cubic SiC2N4(110)/monoclinic TiS3(10-1) by r2SCAN+rVV10 => work of separation 0.217 J/m², shortest distance across 2.18 Å, interface dipole -0.103 eV